Task: estimate the r2SCAN meta-GGA result for Al3ZnPt4Y2 (P-4m2).
Answer: electrons per atom (filled shells, Al 3p) 2.3 and band centre from the Fermi level (filled shells, Al 3p) -3.58 eV

Task: estimate the r2SCAN meta-GGA result for GdFe4B (P6/mmm).
Answer: electrons per atom (filled shells, Gd 5d) 2.4, band centre from the Fermi level (filled shells, Gd 5d) -2.63 eV, electrons per atom (filled shells, Gd 4f) 7.0, band centre from the Fermi level (filled shells, Gd 4f) -4.79 eV, electrons per atom (filled shells, Fe 3d) 6.7 and band centre from the Fermi level (filled shells, Fe 3d) -2.60 eV

Task: estimate the r2SCAN meta-GGA result for TiRhIrPt (Pmmm).
Answer: electrons per atom (filled shells, Ti 3d) 2.8, band centre from the Fermi level (filled shells, Ti 3d) -2.72 eV, electrons per atom (filled shells, Rh 4d) 8.2, band centre from the Fermi level (filled shells, Rh 4d) -2.99 eV, electrons per atom (filled shells, Ir 5d) 7.9 and band centre from the Fermi level (filled shells, Ir 5d) -3.17 eV

Q: What does r2SCAN meta-GGA give for ZnCo5Ta2B2 (P4/mbm)?
A: The electrons per atom (filled shells, Ta 5d) is 4.0, the band centre from the Fermi level (filled shells, Ta 5d) is -3.26 eV, the electrons per atom (filled shells, Co 3d) is 7.9, the band centre from the Fermi level (filled shells, Co 3d) is -2.41 eV, the electrons per atom (filled shells, Zn 3d) is 9.9 and the band centre from the Fermi level (filled shells, Zn 3d) is -7.27 eV.

Task: estimate the r²SCAN+rVV10 result for C10H10N4S (P-1).
Answer: electrons per atom (filled shells, S 3p) 4.4 and band centre from the valence band top (filled shells, S 3p) -1.65 eV

Task: estimate the r2SCAN meta-GGA result for ferruccite (NaBF4).
Answer: electrons per atom (filled shells, B 2p) 0.8, band centre from the valence band top (filled shells, B 2p) -4.13 eV, electrons per atom (filled shells, F 2p) 5.6 and band centre from the valence band top (filled shells, F 2p) -1.86 eV

Q: What does r²SCAN+rVV10 give for C37H28O4 (I-4)?
A: The electrons per atom (filled shells, C 2p) is 2.8, the band centre from the valence band top (filled shells, C 2p) is -4.77 eV, the electrons per atom (filled shells, H 1s) is 0.7, the band centre from the valence band top (filled shells, H 1s) is -6.18 eV, the electrons per atom (filled shells, O 2p) is 4.2 and the band centre from the valence band top (filled shells, O 2p) is -4.79 eV.

Task: estimate the r2SCAN meta-GGA result for Cu3S2 (P-421m).
Answer: electrons per atom (filled shells, Cu 3d) 9.7, band centre from the Fermi level (filled shells, Cu 3d) -2.68 eV, electrons per atom (filled shells, S 3p) 4.9 and band centre from the Fermi level (filled shells, S 3p) -4.43 eV

Task: estimate the r2SCAN meta-GGA result for Co2YSiB (I4mm).
Answer: electrons per atom (filled shells, B 2p) 2.6 and band centre from the Fermi level (filled shells, B 2p) -3.36 eV

Q: What does r²SCAN+rVV10 give for ZnScInTe3 (Pnma)?
A: The electrons per atom (filled shells, Zn 3d) is 10, the band centre from the valence band top (filled shells, Zn 3d) is -7.58 eV, the electrons per atom (filled shells, Sc 3d) is 1.7, the band centre from the valence band top (filled shells, Sc 3d) is -2.43 eV, the electrons per atom (filled shells, In 5s) is 1.9 and the band centre from the valence band top (filled shells, In 5s) is -3.59 eV.

Q: What does r2SCAN meta-GGA give for AuMgCa2N (P4/mmm)?
A: The electrons per atom (filled shells, Au 5d) is 9.9, the band centre from the Fermi level (filled shells, Au 5d) is -4.60 eV, the electrons per atom (filled shells, N 2p) is 4.9 and the band centre from the Fermi level (filled shells, N 2p) is -2.70 eV.

Q: What does r2SCAN meta-GGA give for Rh3NiSr2 (R-3m)?
A: The electrons per atom (filled shells, Ni 3d) is 8.9, the band centre from the Fermi level (filled shells, Ni 3d) is -1.53 eV, the electrons per atom (filled shells, Rh 4d) is 8.6 and the band centre from the Fermi level (filled shells, Rh 4d) is -1.93 eV.

Q: What does r²SCAN+rVV10 give for SnPb4Se5 (R-3m)?
A: The electrons per atom (filled shells, Se 4p) is 4.6 and the band centre from the valence band top (filled shells, Se 4p) is -2.82 eV.

Task: estimate the r2SCAN meta-GGA result for Y4PdPt2 (R-3m).
Answer: electrons per atom (filled shells, Y 4d) 2.0, band centre from the Fermi level (filled shells, Y 4d) -2.50 eV, electrons per atom (filled shells, Pd 4d) 9.3, band centre from the Fermi level (filled shells, Pd 4d) -3.45 eV, electrons per atom (filled shells, Pt 5d) 9.0 and band centre from the Fermi level (filled shells, Pt 5d) -3.82 eV

Q: What does r²SCAN+rVV10 give for Zr2Cs3I9 (P63/mmc)?
A: The electrons per atom (filled shells, Cs 5p) is 6.0, the band centre from the valence band top (filled shells, Cs 5p) is -9.17 eV, the electrons per atom (filled shells, Zr 4d) is 2.9, the electrons per atom (filled shells, I 5p) is 5.4 and the band centre from the valence band top (filled shells, I 5p) is -3.19 eV.

Task: estimate the r2SCAN meta-GGA result for Al2MnTa (P4mm).
Answer: electrons per atom (filled shells, Ta 5d) 4.1, band centre from the Fermi level (filled shells, Ta 5d) -2.39 eV, electrons per atom (filled shells, Mn 3d) 6.0, band centre from the Fermi level (filled shells, Mn 3d) -1.55 eV, electrons per atom (filled shells, Al 3p) 2.2 and band centre from the Fermi level (filled shells, Al 3p) -3.80 eV

Q: What does r2SCAN meta-GGA give for Th2Al2C3 (Pnnm)?
A: The electrons per atom (filled shells, Th 6d) is 2.3, the electrons per atom (filled shells, Th 5f) is 0.7, the band centre from the Fermi level (filled shells, Th 5f) is -1.83 eV, the electrons per atom (filled shells, Al 3p) is 1.6, the electrons per atom (filled shells, C 2p) is 3.3 and the band centre from the Fermi level (filled shells, C 2p) is -2.44 eV.

Q: What does r2SCAN meta-GGA give for Sn4RhNi3Ca2 (P-4m2)?
A: The electrons per atom (filled shells, Sn 5p) is 3.1 and the band centre from the Fermi level (filled shells, Sn 5p) is -3.05 eV.

Task: estimate the r2SCAN meta-GGA result for zircon-type VLuO4.
Answer: electrons per atom (filled shells, Lu 5d) 1.1, band centre from the valence band top (filled shells, Lu 5d) -2.70 eV, electrons per atom (filled shells, Lu 4f) 14, band centre from the valence band top (filled shells, Lu 4f) -1.48 eV, electrons per atom (filled shells, V 3d) 2.9 and band centre from the valence band top (filled shells, V 3d) -3.11 eV

Task: estimate the r²SCAN+rVV10 result for Ba2InNpS6 (P21/c).
Answer: electrons per atom (filled shells, Np 5f) 3.9, band centre from the valence band top (filled shells, Np 5f) -1.22 eV, electrons per atom (filled shells, S 3p) 4.8 and band centre from the valence band top (filled shells, S 3p) -2.02 eV

Q: What does r2SCAN meta-GGA give for Li4GeS4 (Pnma)?
A: The electrons per atom (filled shells, Ge 4s) is 1.2, the band centre from the valence band top (filled shells, Ge 4s) is -9.37 eV, the electrons per atom (filled shells, Ge 4p) is 2.2, the electrons per atom (filled shells, S 3p) is 5.0 and the band centre from the valence band top (filled shells, S 3p) is -1.53 eV.

Task: estimate the r²SCAN+rVV10 result for Bi3Mg6Sb (Cmc21).
Answer: electrons per atom (filled shells, Sb 5p) 4.9 and band centre from the valence band top (filled shells, Sb 5p) -1.80 eV

Q: What does r²SCAN+rVV10 give for BBr3 (P63/m)?
A: The electrons per atom (filled shells, B 2p) is 2.1, the electrons per atom (filled shells, Br 4p) is 5.1 and the band centre from the valence band top (filled shells, Br 4p) is -1.78 eV.

Task: estimate the r²SCAN+rVV10 result for C3H2O4 (P41212).
Answer: electrons per atom (filled shells, C 2p) 2.1, band centre from the valence band top (filled shells, C 2p) -6.20 eV, electrons per atom (filled shells, H 1s) 0.6, band centre from the valence band top (filled shells, H 1s) -4.83 eV, electrons per atom (filled shells, O 2p) 4.4 and band centre from the valence band top (filled shells, O 2p) -3.50 eV

Q: What does r2SCAN meta-GGA give for Ba2EuCmO6 (Fm-3m)?
A: The electrons per atom (filled shells, Cm 6d) is 1.5, the band centre from the valence band top (filled shells, Cm 6d) is -3.40 eV, the electrons per atom (filled shells, Cm 5f) is 6.8, the band centre from the valence band top (filled shells, Cm 5f) is -2.07 eV, the electrons per atom (filled shells, O 2p) is 4.8 and the band centre from the valence band top (filled shells, O 2p) is -2.54 eV.

Task: estimate the r²SCAN+rVV10 result for Cs2AgErCl6 (Fm-3m).
Answer: electrons per atom (filled shells, Cs 5p) 6.0, band centre from the valence band top (filled shells, Cs 5p) -6.93 eV, electrons per atom (filled shells, Ag 4d) 9.9, band centre from the valence band top (filled shells, Ag 4d) -1.49 eV, electrons per atom (filled shells, Er 5d) 1.8 and electrons per atom (filled shells, Cl 3p) 5.6

Task: estimate the r²SCAN+rVV10 result for C15H11Br2N3Zn (C2/c).
Answer: electrons per atom (filled shells, H 1s) 0.7, band centre from the valence band top (filled shells, H 1s) -5.87 eV, electrons per atom (filled shells, Br 4p) 5.7 and band centre from the valence band top (filled shells, Br 4p) -0.54 eV

Q: What does r²SCAN+rVV10 give for ZnRb2Se2 (Ibam)?
A: The electrons per atom (filled shells, Rb 4p) is 6.0, the band centre from the valence band top (filled shells, Rb 4p) is -10.58 eV, the electrons per atom (filled shells, Zn 3d) is 10, the band centre from the valence band top (filled shells, Zn 3d) is -5.88 eV, the electrons per atom (filled shells, Se 4p) is 5.3 and the band centre from the valence band top (filled shells, Se 4p) is -1.16 eV.

Q: What does r²SCAN+rVV10 give for Au3Ba6IBr2 (C2/m)?
A: The electrons per atom (filled shells, Br 4p) is 5.8 and the band centre from the Fermi level (filled shells, Br 4p) is -5.50 eV.

Q: What does r2SCAN meta-GGA give for CuNbSi (P4/nmm)?
A: The electrons per atom (filled shells, Nb 4d) is 4.5, the band centre from the Fermi level (filled shells, Nb 4d) is -2.68 eV, the electrons per atom (filled shells, Cu 3d) is 9.7, the band centre from the Fermi level (filled shells, Cu 3d) is -4.14 eV, the electrons per atom (filled shells, Si 3p) is 3.1 and the band centre from the Fermi level (filled shells, Si 3p) is -4.15 eV.

Q: What does r²SCAN+U give for Ta4FeCoO12 (Cmmm)?
A: The electrons per atom (filled shells, O 2p) is 5.0 and the band centre from the valence band top (filled shells, O 2p) is -4.07 eV.

Q: What does r²SCAN+U give for Ba2MnAs2O8 (P-1)?
A: The electrons per atom (filled shells, As 4p) is 1.2, the band centre from the valence band top (filled shells, As 4p) is -5.72 eV, the electrons per atom (filled shells, O 2p) is 5.1 and the band centre from the valence band top (filled shells, O 2p) is -3.44 eV.